DFT results

DFT-PBE predicts that the (11-20) surface of SiWN2 (space group P3m1) (5.8 Å film) has a density of states within about 0.2 eV of the Fermi level of 0.215 states/eV per atom.
DFT-PBEsol predicts that the L12 Fe₃Ni (111) surface (10.0 Å film) has a density of states within about 0.2 eV of the Fermi level of 1.286 states/eV per atom, a spin polarisation near the Fermi level of -17.89 % and a largest spin moment on one atom of 2.594 μB.
WC predicts that the nickel (001) surface (10.4 Å film) has a density of states within about 0.2 eV of the Fermi level of 1.633 states/eV per atom, a spin polarisation near the Fermi level of -78.96 % and a largest spin moment on one atom of 0.742 μB.
DFT-r2SCAN predicts that the SnPtTe₄ (100) surface (space group C2/m) (16.4 Å film) has a density of states within about 0.2 eV of the Fermi level of 0.348 states/eV per atom.